r2SCAN+rVV10 run on wurtzite GaN alloyed with Sc at 16.7% of the cation sites, film orientation (0001), biaxial strain +1%, one Ga₄₀Sc₈N₄₈ SQS, switching path: uniform, via layered hexagonal (remark: not checked against measurements) finished: switching barrier = 395.4 meV per formula unit, energy of the reversed state relative to the start, with the dopants left in place = 0.2 meV per formula unit
ωB97M-V//ωB97X-D3(BJ) run on gaseous ZnMe(GeH3), name: (germyl)(methyl)zinc finished: root-mean-square radius of the extra electron's orbital in the relaxed anion = 2.7 Å